DFT results

When Si in place of one Co atom in the top plane of the ferromagnetic Co(0001) surface is calculated with rev-vdW-DF2 (remark: this method missed its lab check on pure metals), the formation energy of substitutional Si on the Co site, referenced to solid Si and ferromagnetic solid Co is -1.46 eV and the E_seg (vs. equivalent site 4.0 Å deep, negative when this site is preferred) is -0.52 eV.
We ran transition-state theory on optB88-vdW//r2SCAN+rVV10 on the reaction Mo(CO)6 → Mo(CO)5* + CO at a full inhibitor layer of hexafluoroacetylacetone (enol) (bound by Hhfac + OH* → C5HO2F6* + H2O; 2.7 per nm²) on amorphous Al2O3 film surface with an areal OH density of 7.2/nm² (supercell area 1.11 nm², p_gas = 10 Pa) (remark: not checked against measurements; from a constrained structure, not a true saddle; one patch of a glass that a learned potential made; the final products' energy is unknown; the slab has a lower form; with estimated vibrations) and found that its log10 of net reaction events per site per second at 150 °C, disregarding competing reactions is -77.0, its log10 of net reaction events per site per second at 250 °C, disregarding competing reactions is -62.4 and its log10 of net reaction events per site per second at 350 °C, disregarding competing reactions is -52.4.
When the etch step *WCl4 + *Cl → WCl5(g) (the W is an adatom, and takes Cl from the terrace) on W(110) with 3.5 Cl per nm² on its terrace (1.13 nm² cell) is calculated with rev-vdW-DF2//r2SCAN+rVV10 (remark: not checked against measurements), the activation barrier relative to the initial state is 0.96 eV and the reverse reaction barrier with an intermediate as the initial state is 0.36 eV.
When the reaction MoH2Cp2* → MoHCp2* + H* on Mo(110) precovered with 1.7 (Cp) per nm² (supercell area of 1.75 nm²) is calculated with RPBE//rev-vdW-DF2, the activation energy from the adsorbed reactant is 0.27 eV and the E_TS relative to the gas-phase reactant is -1.04 eV.
When a free-standing cubic (P-43m) ZrO2(111) slab with 5 cation layers (at +1.5% biaxial strain, bare, held to its symmetry) is calculated with r2SCAN on r2SCAN+rVV10 geometries (remark: not checked against measurements; keeps its phase only while its symmetry is held), the surface energy σ (mean of both faces, relative to the equally strained crystal) is 1.28 J m-2, the total energy minus that of the strain-free bulk P21/c structure is 491.4 meV per cation and the unsigned vacuum potential jump ΔV_vac between opposite faces is 0.08 eV.
We ran DFT (r2SCAN) on an O atom (bonded to 2 In and 1 Ga; to 3 In and 1 Ga without the defect; 3.72 Å from the defect) at an O vacancy (charge +2; the missing O was bonded to 3 In and 1 Zn; nearest metals Zn at 2.1 Å, In at 2.2 Å, In at 2.8 Å, In at 2.9 Å and Ga at 3.1 Å) in amorphous 2:1:1 indium-gallium-zinc oxide (remark: not checked against measurements; a learned potential made the glass; includes a lasting rearrangement of the glass; without the cell's charged background, about 0.2 eV higher per unit of positive charge; with the core hole its sign may differ) and found that its O 1s binding energy shift in the initial-state approximation, relative to the O mean in the pristine film is 0.25 eV and its initial-state O 1s core-level shift (CLS) from the same atom's binding energy in the pristine structure is -0.03 eV.
We ran ωB97M-V//ωB97X-D3(BJ) on gaseous Sn(vinyl)2 (name: divinyltin) and found that its Sn 5p component of the MO emptied upon vertical ionization is 45 %, its Sn 5s component of the MO emptied upon vertical ionization is 23 %, its C 2p component of the MO emptied upon vertical ionization is 20 %, its H 1s component of the MO emptied upon vertical ionization is 7 % and its RMS radius of the orbital vacated by vertical ionization is 1.9 angstrom.
When the band of the Si-N stretch of NH bonded to Hf and Si (mixed with the motion of the slab's own bonds; one mode per cell) at the reacting site after the step N-H* + Hf(MeCp)2Me(OMe) → N-Hf(MeCp)2(OMe)* + CH4 on β-Si3N4(0001) surface terminated with 6.0 NH2 and 6.0 NH per nm² (1.5 nm² surface cell) is calculated with DFT-PBEsol (remark: the product may have lower forms), the mean length of the bonds involved in the stretch is 1.731 angstrom.